First-principles data

crystal, space group, method, result
MgGeF6·6H2O, P21/c, r²SCAN+rVV10, CBM effective mass 0.64 m₀
LaMgNi, Pmma, DFT-r2SCAN, density of states at the Fermi energy 0.69 per eV per atom
Ba3Ag3Ga, C2/m, DFT-r2SCAN, ⟨q_Bader⟩(Ba) 1.13 e; ⟨q_Bader⟩(Ag) -0.98 e; ⟨q_Bader⟩(Ga) -0.44 e
SrPtBi, P-6m2, r²SCAN+rVV10, average QTAIM atomic volume of Sr 19.3 Å3; average QTAIM atomic volume of Pt 31.3 Å3; average QTAIM atomic volume of Bi 31.9 Å3